{"compound": "tetragonal As3 Ge4 Hf1 Se1 Ta3", "space_group": "P4mm, no. 99", "method": "r2SCAN meta-GGA", "bulk modulus [GPa]": 145}
{"compound": "monoclinic Ba2 O8 Sn3", "space_group": "C2/m, no. 12", "method": "r2SCAN meta-GGA", "computed band gap [eV]": 2.85}
{"compound": "AuSi2P3", "space_group": "Imm2", "method": "HSEsol", "energy of formation [eV per atom]": -0.18}
{"compound": "monoclinic C2 N1 O2 Sc6", "space_group": "C2/m, no. 12", "method": "r2SCAN meta-GGA", "net moment [μB per atom]": 0.00}
{"compound": "hexagonal Li1 Pd2 Ru9", "space_group": "P-6m2, no. 187", "system": "spin-orbit: if heavy", "method": "r2SCAN meta-GGA", "phonon-limited resistivity at 300 K along the best direction [μΩ cm]": 9.77, "ratio of the highest to the lowest resistivity by direction": 4.63, "phonon-limited resistivity at 77 K by Ziman's formula in r2SCAN, with any correction for spin-orbit coupling [μΩ cm]": 1.54, "rise of the phonon-limited resistivity with temperature at 300 K in r2SCAN, with any correction for spin-orbit coupling [% per K]": 0.378, "Drude lifetime of the electrons at 300 K in r2SCAN, with any correction for spin-orbit coupling [fs]": 9.1, "plasma energy in r2SCAN, with any correction for spin-orbit coupling [eV]": 6.37}
{"compound": "tetragonal Be1 Mg2 P6 Si3", "space_group": "I-42d, no. 122", "system": "(110) surface plane", "method": "r2SCAN meta-GGA", "surface energy [J/m²]": 0.89}
{"compound": "monoclinic Fe1 O8 Sb1 Sn2", "space_group": "P2, no. 3", "method": "r2SCAN+U", "shear modulus [GPa]": 94, "Young's modulus [GPa]": 244}
{"compound": "trigonal Ba1 Ca2 O3", "space_group": "P-3m1, no. 164", "method": "r2SCAN meta-GGA", "volume [Å³ per atom]": 16.0}